{"compound": "3R-CuRhO2", "system": "F on the O site", "method": "HSE06", "remark": "further charges may be stable", "transition level above valence band (+1/0) [eV]": 1.48, "transition level below conduction band (+1/0) [eV]": 0.77, "transition level above valence band (0/-1) [eV]": 1.75, "transition level below conduction band (0/-1) [eV]": 0.50}
{"compound": "MgSiAsP", "space_group": "I212121, No. 24", "system": "As vacancy", "method": "DD-RSH-CAM", "transition level above valence band (+3/+2) [eV]": 0.28, "transition level below conduction band (+3/+2) [eV]": 1.75, "transition level above valence band (+2/+1) [eV]": 0.34, "transition level below conduction band (+2/+1) [eV]": 1.69, "transition level above valence band (+1/0) [eV]": 1.00, "transition level below conduction band (+1/0) [eV]": 1.03}
{"compound": "beta-Ga2O3", "space_group": "C2/m", "system": "Ca on Ga's site next to Zr on Ga's site", "method": "r2SCAN", "transition level above valence band (+1/0) [eV]": -0.09}
{"compound": "olivine-type Mg2SnS4", "system": "Mg vacancy, Wyckoff position 4c at (0.23, 0.25, 0.5)", "method": "r²SCAN with HSE06 band edges", "remark": "further charges may be stable", "transition level above valence band (+4/+2) [eV]": 0.26, "transition level below conduction band (+4/+2) [eV]": 2.98, "transition level above valence band (+2/0) [eV]": 0.83, "transition level below conduction band (+2/0) [eV]": 2.41, "transition level above valence band (0/-2) [eV]": 1.33, "transition level below conduction band (0/-2) [eV]": 1.91}
{"compound": "Sc6WO12", "space_group": "R-3", "system": "interstitial Sc", "method": "DD-RSH-CAM", "remark": "further charges may be stable", "transition level above valence band (+3/+2) [eV]": 4.08, "transition level below conduction band (+3/+2) [eV]": 1.58, "transition level above valence band (+2/+1) [eV]": 4.55, "transition level below conduction band (+2/+1) [eV]": 1.10}
{"compound": "ordered Cd0.25Zn0.75O", "space_group": "Pmn21, No. 31", "system": "Ni on the Zn site, site at 0 0.82 0.5, multiplicity 2, Wyckoff letter a", "method": "HSE06", "transition level above valence band (+1/0) [eV]": 0.94, "transition level below conduction band (+1/0) [eV]": 1.05}
{"compound": "monoclinic HfO2", "space_group": "P21/c", "system": "Sc on Hf's site next to interstitial Li", "method": "PBE0", "transition level above valence band (+1/0) [eV]": 0.70}
{"compound": "CdAlAsSe", "space_group": "R3m, No. 160", "system": "Si on the Al site", "method": "DD-RSH-CAM", "transition level above valence band (+1/0) [eV]": 2.32, "transition level below conduction band (+1/0) [eV]": 0.02}
{"compound": "Bi2O2(SO4)", "space_group": "C2/c, No. 15", "system": "Cl on the O site, Wyckoff position 8f (0.25, 0.47, 0.62)", "method": "r²SCAN with HSE06 band edges", "transition level above valence band (+1/0) [eV]": 3.33, "transition level below conduction band (+1/0) [eV]": 0.71}
{"compound": "ordered MgSiAs1.5P0.5", "space_group": "C2, No. 5", "system": "Ni on the Mg site", "method": "HSE06", "transition level above valence band (0/-1) [eV]": 1.13, "transition level below conduction band (0/-1) [eV]": 0.71}
{"compound": "LiSi2N3", "space_group": "Cmc21", "system": "Si on Li's site", "method": "HSE06", "remark": "further charges may be stable", "transition level above valence band (+3/+1) [eV]": 2.68, "transition level below conduction band (+3/+1) [eV]": 3.82, "transition level above valence band (+1/0) [eV]": 3.81, "transition level below conduction band (+1/0) [eV]": 2.70, "transition level above valence band (0/-1) [eV]": 4.43, "transition level below conduction band (0/-1) [eV]": 2.08}
{"compound": "alpha-Si3N4", "system": "Rh on the Si site, Wyckoff position 6c at (0.08, 0.51, 0)", "method": "HSE06", "transition level above valence band (+1/0) [eV]": 1.51, "transition level below conduction band (+1/0) [eV]": 4.62, "transition level above valence band (0/-1) [eV]": 2.61, "transition level below conduction band (0/-1) [eV]": 3.52, "transition level above valence band (-1/-2) [eV]": 3.93, "transition level below conduction band (-1/-2) [eV]": 2.21}
{"compound": "norsethite BaMg(CO3)2", "space_group": "R-3c, No. 167", "system": "Tb on the Ba site", "method": "HSE06", "remark": "further charges may be stable; 4f levels left out", "transition level above valence band (+1/-1) [eV]": 4.70, "transition level below conduction band (+1/-1) [eV]": 1.58, "transition level above valence band (-1/-2) [eV]": 5.56, "transition level below conduction band (-1/-2) [eV]": 0.72, "transition level above valence band (-2/-3) [eV]": 5.64, "transition level below conduction band (-2/-3) [eV]": 0.64}
{"compound": "MgZnSe2", "space_group": "Pmc21", "system": "Al on Zn's site", "method": "HSE06", "transition level above valence band (+1/0) [eV]": 2.96, "transition level below conduction band (+1/0) [eV]": 0.04}
{"compound": "ScOCl", "space_group": "Pmmn, No. 59", "system": "Ni on the Sc site", "method": "r²SCAN+rVV10 with HSE06 band edges", "remark": "further charges may be stable", "transition level above valence band (-2/-3) [eV]": 5.54, "transition level below conduction band (-2/-3) [eV]": 0.45}
{"compound": "1T-HfS2", "space_group": "P-3m1", "system": "interstitial S", "method": "HSE06", "transition level above valence band (+2/0) [eV]": 0.41, "transition level below conduction band (+2/0) [eV]": 1.45}